{"formula": "a-In–Ga–Zn–O with cation ratio In:Ga:Zn = 10:1:1", "case": "O atom (of a hydroxyl; neighbours In at 2.07 Å (which has 6 O), In at 2.26 Å (6 O); H at 0.984 Å; 0.98 Å from the defect) at interstitial H (charge +1; as a hydroxyl; nearest metals Ga at 2.4 Å, In at 2.6 Å, In at 2.9 Å, In at 3.1 Å and In at 3.3 Å)", "xc": "LAK ΔSCF on r²SCAN geometries", "remark": "a learned potential made the glass; includes a lasting rearrangement of the glass; without the cell's charged background, about 0.2 eV higher per unit of positive charge", "O 1s core-level binding energy shift relative to the O average in the defect-free film [eV]": 1.35}
{"formula": "amorphous In-Zn oxide (In:Zn = 5:1)", "case": "O atom (neighbours In at 2.15 Å (which has 5 O), In at 2.19 Å (5 O), In at 2.23 Å (5 O), In at 2.62 Å (5 O); 1.94 Å from the defect) at an O vacancy (charge 0; the missing O was bonded to 4 In; nearest metals In at 2.0 Å, In at 2.1 Å, In at 2.3 Å, In at 2.4 Å and In at 3.5 Å)", "xc": "LAK ΔSCF on r²SCAN geometries", "remark": "not checked against measurements; a learned potential made the glass; it may ionize in a larger cell", "O 1s core-level binding energy shift relative to the O average in the defect-free film [eV]": 0.16}